Crystal & System & Theory & Remark & Energy of the parent bulk crystal relative to the bulk monoclinic (P21/c) phase [meV per cation] \\
\hline
free-standing (001) slab of polar orthorhombic (Pca21) ZrO$_{2}$ with 6 cation layers & bulk polarization along c, both surfaces with 2 HF adsorbed apiece per 27 Å² cell, surface polarity assigned as cleaved & r2SCAN on r2SCAN+rVV10 geometries & not checked against measurements & 50.0 \\
free-standing (011) slab of polar orthorhombic (Pca21) HfO$_{2}$ with 8 cation layers & polar axis along c, clean surfaces, labeled by the as-cut polarization & one-shot HSE06 on r2SCAN+rVV10 orbitals and geometries & not checked against measurements & 71.9 \\
a free-standing (001) film of 8 cation layers cut from tetragonal (P42/nmc) Hf0.5Zr0.5O2 & indexed on a 3.6 × 3.6 × 5.2 Å cell, Hf and Zr in alternate planes, in-plane lattice relaxed, with areas as cut, bare & LDA on r2SCAN+rVV10 geometries & not checked against measurements & 84.5 \\